An H atom (neighbours Zn at 1.79 Å (which has 4 O), In at 2.06 Å (4 O); nearest O at 2.43 and 2.52 Å) with the most spin in its sphere at interstitial H (charge 0; as H on metal; nearest metals Zn at 1.8 Å, In at 2.1 Å, In at 2.7 Å, Ga at 3.2 Å and In at 3.5 Å) in InGaZnO4 quenched into the amorphous state at 270 K ps⁻¹ was studied in LAK on r2SCAN geometries (remark: a learned potential made the glass; the structure isn't a minimum in HSE06; this form is never the stable one in HSE06), where its net s spin on the atom (in its PAW sphere) equals 0.170 electrons. The reaction OH* + HexSH → C6H13S* + H2O (HexSH = hexanethiol) on amorphous SiO2 with 4.1 OH per nm² (1.45 nm² cell) was studied in optB88-vdW//r2SCAN+rVV10 (remark: not checked against measurements; one patch of a glass that a learned potential made; the slab has a lower form), where its reaction energy (from the separated reactants to the adsorbed products) equals -0.28 eV, its reaction energy (from the separated reactants to the separated products) equals 0.10 eV, its reaction energy (from the separated reactants to the separated products, with the surface annealed) equals -0.02 eV and its desorption energy of the gaseous product equals 0.39 eV.